{"compound": "Sc2InAlN4", "space_group": "R-3m", "system": "(11-20) surface, 6.3 Å film", "method": "r2SCAN meta-GGA", "valence band maximum below the vacuum level [eV]": 4.26}